With r2SCAN+D3(BJ), we obtain for Ga<sub>2</sub>STe (P2/m, No. 10) an energy of formation of -0.58 eV/atom.

Calculations on the point defect Mo<sub>Cr</sub><sup>0</sup> in CrMn<sub>3</sub>Mo<sub>2</sub> (R-3m, No. 166) (24-site supercell) with r2SCAN meta-GGA yield a mean outward shift of the defect site's first shell of neighbours of 0.067 Å and a largest shift of a host atom of 0.068 Å.

Calculations on the point defect H<sub>i</sub><sup>0</sup> in GdKTe<sub>2</sub> (R-3m, No. 166) (28-site supercell) with TASK (remark: doubtful: the run may have ended in a false, metastable or unconverged electronic or spin state) yield a theoretical widest gap near the Fermi level of 0.867 eV and a theoretical gap between filled and empty levels of 0.867 eV.

With DFT-LDA, we obtain for a two-dimensional structure of Cl<sub>2</sub>HgO<sub>2</sub>Pb<sub>2</sub> (C2/m, No. 12) (2 layers thick) an electron affinity of 3.65 eV.

With DFT-LDA, we obtain for the (010) surface of SrW2O6 (C2/m) (8.8 Å film) an ionization energy of 6.23 eV.

Calculations on FeLuNO(110) (P4/mmm, No. 123) (6.9 Å slab) with TM yield a density of states within about 0.2 eV of the Fermi level of 0.532 states/eV per atom, a spin polarisation near the Fermi level of -79.08 % and a largest spin moment on one atom of 3.456 μB.

Calculations on the point defect W<sub>Nb</sub> in Co<sub>8</sub>Nb<sub>2</sub>TaTi (P-4m2, No. 115) (1/4 substitution) with GGA-PBEsol (remark: doubtful) yield a net spin moment of the cell of 4.128 μB.

Calculations on CoPd<sub>7</sub>Pt (Imm2, No. 44) with PET-OMat-S (machine-learned potential) yield a shear modulus (Hill average) of 54.62 GPa, a Young's modulus (Hill average) of 147.8 GPa, a highest zone-centre vibration of the computed cell of 203.2 cm⁻¹, a Poisson's ratio (Hill average) of 0.353, a longitudinal speed of sound in a polycrystal of 4.411 km/s and a transverse speed of sound in a polycrystal of 2.102 km/s.

Calculations on Hf<sub>2</sub>N<sub>2</sub>Zr(11-20) (R3m, No. 160) (11.2 Å slab) with HSE12s yield a work function of 3.42 eV.

Calculations on the point defect Nb<sub>i</sub><sup>0</sup> in Hf<sub>2</sub>NbS<sub>10</sub>Zr<sub>2</sub> (P-3m1, No. 164) (45-site supercell) with r2SCAN+D3(BJ) yield a density of states within about 0.4 eV of the Fermi level of 0.356 states/eV per atom.

Calculations on Fe<sub>4</sub>Ge<sub>2</sub>Y(100) (P4<sub>2</sub>/mnm, No. 136) (10.7 Å slab) with HSE06 hybrid DFT yield a net moment of 1.48 μB/atom.

Calculations on As<sub>3</sub>Sb (Fdd2, No. 43) with N12-SX yield a theoretical band gap of 0.00 eV.

Calculations on Cl<sub>4</sub>Cs<sub>2</sub>Yb (I4/mmm, No. 139) with DD-r2SCANH (remark: 4f levels left out) yield a theoretical band gap of 8.41 eV.

Calculations on Fe<sub>6</sub>Ge<sub>4</sub>Zr(0001) (R-3m, No. 166) (13.1 Å slab) with GGA-PBEsol (remark: not the ground state) yield a density of states within about 0.2 eV of the Fermi level of 0.969 states/eV per atom, a spin polarisation near the Fermi level of -23.39 % and a largest spin moment on one atom of 2.081 μB.

Calculations on the point defect Vac<sub>Fe</sub><sup>0</sup> (next to 8 Fe) in Fe<sub>11</sub>Ge<sub>5</sub> (Pm-3m, No. 221) (32-site supercell) with r2SCAN meta-GGA yield a mean outward shift of the defect site's first shell of neighbours of -0.248 Å and a largest shift of a host atom of 0.253 Å.

Calculations on the point defect Sn<sub>Te</sub><sup>0</sup> in SeSnSrTe (Pmm2, No. 25) (32-site supercell) with DFT-LDA (remark: doubtful: the moment doesn't fit the electron count, so bands are partly filled on this k-mesh) yield a theoretical gap between filled and empty levels of 0.000 eV.

Calculations on AsFeMn<sub>2</sub>(110) (F-43m, No. 216) (4.0 Å slab) with PBEsol+SOC yield a surface energy of 2.00 J/m2.

With r2SCAN meta-GGA, we obtain for BaGaMnPt (Cm, No. 8) a density of states within about 0.4 eV of the Fermi level of 0.458 states/eV per atom, a spin polarisation near the Fermi level of 12.61 % and a largest spin moment on one atom of 4.038 μB.

With HSE06 hybrid DFT, we obtain for GeTe<sub>2</sub>Y<sub>3</sub> (Immm, No. 71) a theoretical band gap of 0.00 eV.

With HSE06 hybrid DFT, we obtain for HfMn<sub>2</sub>O<sub>8</sub>W(010) (Cmmm, No. 65) (7.0 Å slab) (remark: not the ground state) a net moment of 0.67 μB/atom.

With GGA-PBEsol, we obtain for HfMoNiTi (F-43m, No. 216) an elastic constant C44 of 73.35 GPa, a Poisson's ratio (Hill average) of 0.308, a longitudinal speed of sound in a polycrystal of 5.194 km/s, a transverse speed of sound in a polycrystal of 2.738 km/s and an elastic Debye temperature of 367.1 K.

Calculations on the point defect Vac<sub>Ti</sub><sup>0</sup> (site 3 of 3) in Co<sub>4</sub>PdTi<sub>5</sub> (P4/mmm, No. 123) (40-site supercell, all Δμ = 0 relative to the elemental phases) with GGA-PBEsol yield a defect formation energy of 2.10 eV.

With HSE06 hybrid DFT, we obtain for the point defect Br<sub>Te</sub> (site 2 of 7) in Ge<sub>2</sub>Sb<sub>4</sub>SeTe<sub>7</sub> (Pm, No. 6) (1/14 substitution) a theoretical gap between filled and empty levels of 0.000 eV.

Calculations on Ru substituting for Al in β-Al2TiO5 (Cmcm) (1 in 12) with MACE-MPA-0 (machine-learned potential) yield a substitution energy of 6.29 eV.